Within DFT (PBEsol), HfZrSe<sub>4</sub> (P2<sub>1</sub>/m, no. 11) (uniaxially strained by -1% along [100]) is found to have a directionally averaged hole effective mass (harmonic mean) of 0.274 m0.
LaYNb<sub>2</sub>O<sub>8</sub> (I-4, no. 82) was studied in AM05 (remark: doubtful), where its directionally averaged hole effective mass (harmonic mean) equals 1.937 m0.
Within DFT (PBE), KBiSn<sub>2</sub>O<sub>6</sub> (Amm2, no. 38) (under uniaxial strain of +2% in the [010] direction, other dimensions fixed) is found to have a directionally averaged hole effective mass (harmonic mean) of 1.671 m0, an E(ε) − E(0) of 3.285 meV per atom and a uniaxial normal stress (compression negative) of 4.007 GPa.
Within DFT (r2SCAN), Al<sub>2</sub>O<sub>3</sub> (R3m, no. 160) is found to have a directionally averaged hole effective mass (harmonic mean) of 0.805 m0.
A nanosheet of Ge<sub>4</sub>S<sub>2</sub>SeTe was studied in SCAN (remark: doubtful: it relaxed to a cell whose proportions differ from the given one's by over 8%), where its directionally averaged hole effective mass (harmonic mean) equals 0.403 m0.
LaCuOSe (P4/nmm, no. 129) (under biaxial strain of -1.5% in the (110) plane) was studied in LDA (VWN), where its directionally averaged hole effective mass (harmonic mean) equals 0.549 m0. Experiment gives LaCuOSe (P4/nmm) a hole mass of 1.6 m_e (film, 1.7e+21 carriers per cm³, Mg-doped, degenerate, Drude analysis with Hall data, free-carrier absorption).
MgCu<sub>2</sub>TiO<sub>4</sub> (C2/m, no. 12) was studied in DFT (PBE) (remark: doubtful), where its directionally averaged hole effective mass (harmonic mean) equals 1.177 m0.
Within GFN1-xTB (tight binding), 15R-SiC (uniaxially strained by +0.5% along [0001]) is found to have a directionally averaged hole effective mass (harmonic mean) of 1.001 m0, an E(ε) − E(0) of 0.378 meV per atom and a uniaxial normal stress (compression negative) of 2.126 GPa. In experiments on unstrained SiC (alpha, wurtzite, P63mc), the hole mass is 1 m_e (300 K).